Au2Cu3InSn6 (R-3), neutral Cu vacancy (next to 1 Au, 1 In and 6 Sn), 24-atom cell, from the pure elements
functional: rev-vdW-DF2
remark: doubtful: it includes the strain energy of another functional's geometry
defect formation energy: -0.3 eV

In6Ga2Bi (C2/m, no. 12), (100) slab, 9.6 Å slab
functional: vdW-DF3-opt1
remark: doubtful: it includes the strain energy of another functional's geometry
surface formation energy: 0.5 J m-2

Zn3S2Se (Cmc21, no. 36), (110) slab, 3.8 Å slab
functional: HSE12s
EA: 2.8 eV

MnIr2Ni6 (P-1, no. 2)
functional: DFT-PBEsol
remark: not the ground state
net magnetization: 0.3 μB/atom